First-principles data

Compound  Functional  Remark  Downhill hop rate across the step edge, per path, 25 °C [s⁻¹]  Downhill hop rate across the step edge, per path, 100 °C [s⁻¹]  Downhill hop rate across the step edge, per path, 250 °C [s⁻¹]  Downhill hop rate across the step edge, per path, 400 °C [s⁻¹]
single Ru adatom at an A-type step on Ru(0001)  transition-state theory on RPBE with PBEsol's prefactor  the same calculation in r2SCAN+rVV10 missed its lab check on barriers  0.0010  1.4  4800  450000
single Ir adatom at an Ag-substituted A-type step of Ir(111), with every second edge atom replaced by Ag  transition-state theory on RPBE with r2SCAN+rVV10's prefactor  the same calculation in r2SCAN+rVV10 missed its lab check on barriers; the adatom is metastable, as it's lower once it enters or rearranges the surface; the added element's arrangement is assumed  4.4e-10  1e-05  1.0  610
single Cu adatom at a square-microfacet (A-type) step on the Rh(111) surface  transition-state theory on RPBE with PBEsol's prefactor  the same calculation in r2SCAN+rVV10 missed its lab check on barriers  6e+06  7.8e+07  1.4e+09  7.3e+09
a single Cu adatom at a close-packed step, with Sn in every second site of its edge, of Cu(100)  transition-state theory on RPBE with r2SCAN+rVV10's prefactor  the same calculation in r2SCAN+rVV10 missed its lab check on barriers; the adatom is metastable, as it's lower once it enters or rearranges the surface; the added element's arrangement is assumed  110  15000  4.2e+06  9.4e+07